{"compound": "CuAl2PN4", "space_group": "I-42m", "method": "r2SCAN+rVV10", "crystallographic density D_x [g/cm^3]": 4.28, "decomposition energy (negative if stable) [meV per atom]": -53, "atomization energy per atom [eV per atom]": 5.35}
{"compound": "K8Pb8O11", "space_group": "P2", "system": "non-spin-polarized", "method": "DFT-r2SCAN", "crystallographic density D_x [g/cm^3]": 5.91, "atomization energy per atom [eV per atom]": 3.56}
{"compound": "cadmium hydroxide fluoride (Cd(OH)F)", "space_group": "Pnma", "method": "r2SCAN+rVV10", "crystallographic density D_x [g/cm^3]": 5.25, "atomization energy per atom [eV per atom]": 3.54}
{"compound": "YNi3Al4O12", "space_group": "Im-3", "method": "DFT-r2SCAN", "crystallographic density D_x [g/cm^3]": 5.25, "decomposition energy (negative if stable) [meV per atom]": 53, "atomization energy per atom [eV per atom]": 5.83}